Compound  System  Method  Remark  Cu 2p3/2 binding energy (referenced to the Fermi level, calibrated to one measured line) [eV]  XPS chemical shift of Cu 2p3/2 from the substrate component [eV]  Initial-state contribution to the Cu 2p3/2 core-level shift relative to the substrate peak [eV]  Core-hole screening contribution to the Cu 2p3/2 BE shift relative to the substrate signal [eV]
bare Cu(111)  surface Cu atom (bonded to 9 Cu, and to Hf of the adsorbate; 0.2 Å below the adsorbate-free surface's top heavy atom) beside intact adsorbed HfCl4, coverage 1.14 per nm²  r²SCAN ΔSCF on r²SCAN+rVV10 geometries  its lab check passed, but had no case like this  933.23  0.42  0.67  -0.25